formula & case & method & remark & net s spin on the atom (in its PAW sphere) [electrons] & net p spin on the atom (in its PAW sphere) [electrons] & net d spin on the atom (in its PAW sphere) [electrons] \\
\hline
amorphous phase of InGaZnO$_4$ (270 K/ps quench) & Zn atom (neighbours O at 1.92, 1.96, 2.00 and 2.33 Å; nearest metal Zn at 2.93 Å; 1.73 Å from the defect) at an O vacancy (charge +1; the missing O was bonded to 1 In and 2 Zn; nearest metals Zn at 1.7 Å, In at 1.9 Å, Zn at 2.3 Å, In at 3.3 Å and Zn at 3.3 Å) & HSE06 on r2SCAN geometries & a learned potential made the glass; it may ionize in a larger cell; this form is never the stable one in HSE06 & 0.013 & 0.015 & 0.011 \\